DFT results

When magnesium telluride (MgTe₃) [P4̄2₁m] (-2% biaxial strain in the (001) plane) is calculated with HSE06@PBE, the theoretical band gap is 0.87 eV. When a 2D slab of palladium tantalum niobium selenide (PdTaNbSe₆) (on the lattice of PdTaNbS6) is calculated with rVV10, the theoretical band gap is 0.00 eV. When VNbCN [P4/mmm] (+2.4% biaxial strain in the (001) plane) is calculated with DFT-PBE, the theoretical band gap is 0.00 eV. We ran DFT-PBEsol on W3ReS8 [P-6m2] (at 1.5 GPa) and found that its theoretical band gap is 0.00 eV. We ran DFT-PBEsol on a sheet of InCr3O4Cl4 (-0.75% biaxial strain in its plane) and found that its theoretical band gap is 0.93 eV. We ran HSE03 on Ba3ZrTi2O9 [P4/mmm] (+3% biaxial strain in the (100) plane, other dimensions held) and found that its theoretical band gap is 2.85 eV. When WMoO4 [P-6m2] (+1% uniaxial strain along [1-100]) is calculated with DFT (LDA), the theoretical band gap is 0.38 eV. Experiment gives In2O3 (bixbyite) a band gap of 2.7 eV (approximate, at zone centre, ARPES). When indium oxide [R3m] is calculated with DFT-PBE, the theoretical band gap is 0.45 eV. Experimentally, unstrained GaAs (phase not stated) has a band gap of 1.43 eV (E0 gap). When wurtzite gallium arsenide (-0.8% uniaxial strain along [1-100]) is calculated with HSE06@PBE, the theoretical band gap is 1.10 eV. When Si0.5Ge0.5 (alloy, amorphous) is measured, the optical gap is 1.45 eV (film, hydrogenated a-Si,Ge:H, about 50 at.% Ge, glow discharge, Tauc plot). We ran GLLB-SC on SiGe [R-3m] (+1% uniaxial strain along [11-20]) and found that its theoretical band gap is 0.61 eV. We ran RPBE on Sc₃BN₄ [Pm] (at 6 GPa) and found that its theoretical band gap is 0.80 eV. When ordered Ge₁.₅Si₁.₅N₄ [Pm] (-1.5% biaxial strain in the (001) plane) is calculated with HSE06@PBE, the theoretical band gap is 5.07 eV. When indium gallium nitride (InGa₅N₆) [Cm] (on the lattice of InAl5N6) is calculated with DFT-PBEsol, the theoretical band gap is 1.64 eV. When TiWCN [P3m1] (-3% uniaxial strain along [0001]) is calculated with DFT (LDA), the theoretical band gap is 0.00 eV. In the lab, unstrained SrHfO3 (cubic perovskite, Pm-3m) shows a band gap of 6.1 eV. We ran PBE0@PBE on strontium hafnate [P4/mbm] (-4.5% biaxial strain in the (110) plane, other dimensions held) and found that its theoretical band gap is 6.18 eV. We ran AM05 on copper mercury titanium telluride (Cu₂HgTiTe₄) [I4̄2m] (on the lattice of Cu2HgSiTe4) (remark: doubtful: the gap is so narrow that the bands may be crossed or inverted) and found that its theoretical band gap is 0.05 eV. When rhenium ditelluride [R3m] is calculated with DFT-PBE, the theoretical band gap is 0.00 eV. When Cs2TaNbO6 [Pmm2] is calculated with HSE06@PBE, the theoretical band gap is 3.84 eV. When lithium niobium oxide (Li₅Nb₄O₈) [F4̄3m] is calculated with DFT-PBE (remark: doubtful: a missing or small moment may come from starting with too little spin, or none), the theoretical band gap is 0.00 eV. When Sc2InGaO6 [R3] is calculated with HSE03, the theoretical band gap is 4.69 eV. We ran PBE+D3(BJ) on AgBS2 [I-42d] and found that its theoretical band gap is 2.07 eV. When manganese tungsten silicide (MnW₂Si) [Fm3̄m] is calculated with DFT-PBEsol (remark: not the ground state), the theoretical band gap is 0.00 eV. We ran PBE0@PBE on barium hafnium oxide (Ba₄HfO₆) [R3̄c] (+0.5% biaxial strain in the (0001) plane) and found that its theoretical band gap is 5.37 eV. When ordered Zr₀.₂₅Ti₁.₇₅N [Cm] is calculated with DFT-r2SCAN, the theoretical band gap is 0.00 eV.